DFT results

With PBEsol at r2SCAN's lattice, we obtain for the O_C-Mg_C associate in diamond (C) (q = -2, point group Cs) a mean separation of the defect's oxygen atom from 2 neighbouring carbon atoms of 1.378 angstrom.